crystal; space group; method; lowest q = 0 optical phonon frequency ν_opt (minus sign if imaginary) [cm-1]
NbTa2ZrN4; P-6m2; DFT-PBEsol; 86.83
Pt2CoRh6; C2/m; MACE-MPA-0 (machine-learned potential); 108.0
CaY3Bi4; P2/c; MACE-MPA-0 (machine-learned potential); 38.01
NbFeGe2; P4/nmm; DFT-PBEsol; 109.7
PdCo5; P4/mmm; DFT-PBEsol; 105.8
InCdAsS; R3m; PET-MAD-S 1.6+D3(BJ) (machine-learned potential); 38.88
Rb2KRhCl6; P-3m1; DFT-PBEsol; 27.99
PtCo2Fe; I-4m2; PET-OMat-S (machine-learned potential); 125.7
Au5PdCa6; Cmmm; DFT-PBEsol; 28.88
TiNb2Mo3; Cmm2; PET-MAD-S 1.6 (machine-learned potential); 51.08
Al6CuNiPt2; P3m1; EAM (force field); 37.15
CuPtMg4; I422; DFT-PBEsol; 125.9